Calculated properties

Calculations on a surface Co atom (bonded to H and 9 Co; level with the adsorbate-free surface's top heavy atom; one of 3 alike) beside reacted AlHMe2 (split into CH3Al (on Co), H (on Co) and CH3 (on Co)) on pristine cobalt (0001) substrate (coverage 1.19 per nm²) with PBEsol ΔSCF on r²SCAN+rVV10 geometries (remark: its lab check passed, but had no case like this; other products may be lower; about the mean of a spin-split line) yield a XPS chemical shift of Co 2p3/2 from the substrate component of -0.15 eV.